DFT results

Compound & System & Method & Remark & Energy relative to the polar Pca21 film [meV per formula unit] \\
\hline
tetragonal (P42/nmc) HfO2 with Al on 6.25% of the cation sites and compensating vacancies on 1.56% of the O sites & clamped to the polar phase's (111) plane at +1% biaxial strain, in its own lowest orientation, one quasi-random Hf30Al2O63 cell & HSE06 on r2SCAN+rVV10 geometries & the same calculation in r2SCAN+rVV10 missed its lab check; the tetragonal cell is distorted, and is tetragonal only on average & 21.5 \\
ZrO$_{2}$, polar orthorhombic phase (Pca21) & epitaxially strained to the (111) plane of the polar phase at +3% biaxial strain, in its own lowest-energy orientation & HSE06 on r2SCAN+rVV10 geometries & not checked against measurements & 0.0 \\